formula, symmetry, case, theory, calculated widest DOS gap near the Fermi level EF [eV], calculated electronic gap between occupied and empty levels [eV]
WMo3Se7Te, No. 6, -, B1WC, 1.580, 1.580
Ta3NbO10, No. 1, "neutral O-site vacancy (V_{O}) (site 8 of 10), 28-atom simulation cell", optB86b-vdW, 2.020, 0.574
YCuSe2, P21/c, "Zr substituting for Y, 1 in 8", r2SCAN+D3(BJ), 0.883, 0.102
InGa3PAs3, No. 38, "Ge on the Ga site (Ge_{Ga}) (next to 2 As and 2 P), site fraction 1/12", HSE06, 0.328, 0.000